{"compound": "gas-phase reaction HfBr → Hf + Br", "method": "a collision-limit estimate on ωB97M-V//PBE0-D3(BJ)", "remark": "not checked against measurements; spin-orbit coupling is treated only roughly", "upper-bound log10 k(p→∞) at 200 °C, with k in s⁻¹": -28.1, "upper-bound log10 k(p→∞) at 300 °C, with k in s⁻¹": -20.7, "upper-bound log10 k(p→∞) at 400 °C, with k in s⁻¹": -15.4}
{"compound": "amorphous InGaZnO4", "system": "Zn atom (bonded to 4 O; 2.84 Å from the defect) at interstitial H (charge -1; as H on metal; nearest metals In at 1.8 Å, Zn at 2.0 Å, In at 2.2 Å, In at 2.7 Å and Zn at 2.8 Å)", "method": "r²SCAN", "remark": "not checked against measurements; a learned potential made the glass; usually not the lowest form at this charge; without the cell's charged background, about 0.2 eV higher per unit of positive charge; with the core hole its sign may differ", "Zn 1s binding energy shift without final-state effects, relative to the Zn average in the defect-free film [eV]": -0.10, "defect-induced initial-state shift in the Zn 1s binding energy of the same atom [eV]": -0.11}
{"compound": "the gas-phase abstraction Ga(CH3)3 + CH3 → Ga(CH2)(CH3)2 + CH4", "method": "ωB97X-D3(BJ)", "Hirshfeld partial charge on the Ga atom of the first product [e]": 0.49, "newly formed C–H bond distance in product 2 [angstrom]": 1.10, "second-product Mayer bond order for the newly created C–H bond": 1.00, "Hirshfeld charge at the C center of the second product [e]": -0.17}
{"compound": "isolated neutral Be–Ga atom pair", "system": "spin-polarized (unrestricted), lowest state found", "method": "scalar-relativistic ωB97M-V", "remark": "unlike r2SCAN's", "net number of unpaired electrons at 0.7 Å": 1, "net number of unpaired electrons at 1.8 Å": 1}
{"compound": "cluster of 3 W atoms on Si₀.₅Ge₀.₅(100)-2×1 whose dimer atoms are all singly H-terminated", "system": "minimum-energy geometry found, adsorbate–surface reaction allowed", "method": "r²SCAN+rVV10", "remark": "an atom lies within the surface; it reacts with the surface, and a lower structure may well be missing", "shortest W-W distance in the cluster [angstrom]": 2.46, "shortest adsorbate–H(surface) distance [angstrom]": 1.72, "Bader charge transfer from the cluster to the support (positive when the cluster loses electrons) [e]": 2.12, "cluster net spin magnetic moment from Hirshfeld analysis [μ_B]": 0.0, "adhesion energy relative to the free cluster frozen in its supported geometry (positive = bound) [eV]": 10.88}
{"compound": "AlN (aluminium nitride)", "system": "vacant Al site, charge -3, atom: Al with 4 N at 1.78 to 1.92 Å, 3.1 Å from the defect", "method": "HSE06 ΔSCF on r²SCAN geometries", "remark": "such values missed their lab check, which had only other elements", "Al 2p binding energy shift with respect to the pristine bulk [eV]": -1.76}
{"compound": "dysprosium-doped Hf₀.₅Zr₀.₅O₂, monoclinic P21/c polymorph, 6.25% cation-site substitution, 1.56% of O sites vacant as compensation", "system": "relaxed lattice parameters and positions (zero stress), one Hf₁₅Zr₁₅Dy₂O₆₃ SQS, no configurational averaging", "method": "HSE06 on r²SCAN+rVV10 geometries", "remark": "not checked against measurements; 4f levels left out", "shift of the highest occupied level from its position in the polar Pca2_1 phase, using anion alignment [eV]": 0.05, "conduction-band offset relative to the polar Pca21 phase (anion-aligned) [eV]": 0.43}
{"compound": "ring-opening step cyclo[C(CC)CHCHCHCH]* -> CHCHCHCHCCC* on the Mo(110) surface", "method": "harmonic transition-state theory on r²SCAN+rVV10//rev-vdW-DF2", "remark": "the same calculation in rev-vdW-DF2 missed its lab check on barriers", "log10 of the forward rate constant in s⁻¹ at 200 °C": 3.9, "log10 of the forward rate constant in s⁻¹ at 300 °C": 5.6, "log10 of the forward rate constant in s⁻¹ at 400 °C": 6.7, "300 °C reverse rate constant, log10(k/s⁻¹)": 3.0}
{"compound": "W (wolfram)", "space_group": "Im3̄m", "system": "helium interstitial at a 71° mixed dislocation with Burgers vector b = 1/2⟨111⟩, Burgers vector b = 1/2⟨111⟩, ξ = ⟨111⟩, glide on (110), linear defect density of 1 per 8.2 Å", "method": "PBEsol", "distance between He and its closest neighboring atom at the core [angstrom]": 1.74, "Loewdin partial charge of the helium atom at the dislocation core [e]": 0.19, "distance of the lowest-energy site from the dislocation core centre [angstrom]": 1.6, "Voronoi excess volume of its most favourable core site before segregation [%]": 7.0}
{"compound": "C6* (chain) → CCCCC* + C* on Al-terminated Al₃Ta(110)", "system": "chain-C6: a chain of bare carbon atoms", "method": "optB88-vdW//rev-vdW-DF2", "remark": "not checked against measurements", "surface reaction energy ΔE, each adsorbate in its own cell [eV]": 0.72}
{"compound": "Al₃Sc (scandium trialuminide)", "space_group": "Pm3̄m", "system": "slip by 1/2[11̄0] on the (111) plane, glide-plane interlayer distance 2.29 Å, compressed 3% perpendicular to the slip plane, enthalpy at that constant normal stress", "method": "RPBE on r²SCAN geometries", "remark": "not checked against measurements", "γus (normal and lateral relaxation) [mJ/m²]": 736}
{"compound": "In-Ga-Zn oxide (amorphous, 3:1:1 metal atomic ratio)", "system": "In atom (bonded to 6 O; 3.46 Å from the defect) at an O vacancy (charge 0; the missing O was bonded to 1 In and 2 Ga; nearest metals Ga at 1.6 Å, In at 1.7 Å, Ga at 2.4 Å, Zn at 2.6 Å and In at 3.4 Å)", "method": "HSE06 on r²SCAN geometries", "remark": "such values missed their lab check, which had only other elements; a learned potential made the glass", "¹¹⁵In quadrupolar coupling constant C_Q [MHz]": -224}